First-principles data

Cd2OS in I-42d, #122 by QSGW with the vertex → quasiparticle band gap from QSGW including vertex corrections 1.99 eV, smallest direct gap in vertex-corrected quasiparticle self-consistent GW 1.99 eV
Pt2MnSi in Cmcm, #63, (021) facet by r2SCAN → workfunction 4.72 eV
LiCoAs in P4/nmm by PBEsol → total magnetic moment per atom 0.00 μB per atom
La3SbS6 in P21, #4 by r2SCAN+rVV10 → calculated min. direct gap 1.83 eV
Tm2AlSi2 in Immm, #71 by r2SCAN → volumetric mass density 7.21 g/cc, decomposition energy (negative if stable) -7 meV per atom, DOS at EF 0.45 per eV per atom
AgAlTeS in Cc by the study of doping limits (r2SCAN, against HSE06's band edges) → n-type Fermi-level pinning position below the conduction band edge 1.05 eV, p-type pinning level E_pin − E_VBM 0.09 eV
SmGd3Al4O12 in Pm, #6 by r2SCAN → volumetric mass density 7.38 g/cc, decomposition energy (negative if stable) 1 meV per atom
Sc3MoN4 in P-1, no spin by r2SCAN → volumetric mass density 5.48 g/cc, crystal binding energy relative to isolated atoms 6.37 eV atom⁻¹, DOS at EF 0.154 per eV per atom
forsterite (Mg2SiO4), N dopant on an O site by the study of a defect (r2SCAN, against HSE06's band edges) → defect formation energy E_f (EF at midgap, most favorable chemical potentials) 2.08 eV
cation-ordered wurtzite Zn3WN4, neutral N vacancy by r2SCAN → vacancy-induced change in total magnetic moment 1 μB
LaPdSb in P63/mmc by r2SCAN → G 33 GPa, Young's modulus E 88 GPa
YRhSi2 in Cmcm, #63 by r2SCAN → calculated Eg 0.00 eV
Rh5Ge2Si in Pbam by r2SCAN → calculated Eg 0.00 eV
In12IrV3O28 in Cm, #8 by r2SCAN → total magnetic moment per atom 0.00 μB per atom
Mn3C2 in R-3c, #167, (10-14) facet by r2SCAN → γ_surf 2.07 J/m2
KLiS in P63/mmc by r2SCAN → ΔHf -1.38 eV atom⁻¹